Calculated properties

ZrGeO4 (Cmmm) by DFT (r2SCAN) (remark: the crystal is unstable) -> exothermicity of the reaction with ice 0.27 eV per molecule
NbO5P (C2/m, #12) by DFT (r2SCAN) -> exothermicity of the reaction with ice 0.00 eV per molecule
AlO4V (P-1, #2) by DFT (r2SCAN) -> exothermicity of the reaction with ice 0.10 eV per molecule